DFT results

According to PBE, MnCoNi2B4 (Pm) has a density of states within about 0.2 eV of the Fermi level of 0.425 states/eV per atom, a spin polarisation near the Fermi level of -16.89 % and a largest spin moment on one atom of 0.886 μB.

According to PET-OMat-S (machine-learned potential), TaSiC2 (R3m, No. 160) has a bulk modulus of 193 GPa.

At the PBEsol level, HfCrN2 (P-3m1, No. 164) shows a magnetic moment of 0.59 μB/atom.

At the PBEsol level, Pb2TiSnO6 (Amm2) shows a volume of 13.1 Å³/atom.

According to vdW-DF-cx, antiperovskite Ca3PbO (Pm-3m) has a longitudinal speed of sound in a polycrystal of 4.936 km/s, a transverse speed of sound in a polycrystal of 3.127 km/s and an elastic Debye temperature of 363.6 K.

According to LDA, B2NP (P-6m2) has a bulk modulus of 95 GPa.

According to PBEsol+U, FeTa2O6 (P42/mnm) (spins alternating (001) planes) has a calculated smallest direct gap of 1.360 eV.

At the PW91 level, ScInN2 (P4/mmm, No. 123) shows an electron effective mass of 0.09 m_e.

At the PBEsol level, K2ScCuI6 (Fm-3m, No. 225) shows a formation energy of -1.21 eV/atom.

At the optB88-vdW level, Ta2NbSi6 (C222, No. 21) shows a density of states within about 0.2 eV of the Fermi level of 0.346 states/eV per atom.

According to PET-OMat-S (machine-learned potential), Cd2SnSe2Te (P3m1, No. 156) (at 1.5 GPa) has a volume of 26.0 Å³/atom.

According to PBEsol, anatase TiO2 (+4.5% shear strain between [110] and [001]) has a mean distance to the nearest neighbour of 1.927 Å, a shortest distance from O to its first shell of neighbours of 1.927 Å and a longest distance from O to its first shell of neighbours of 1.985 Å.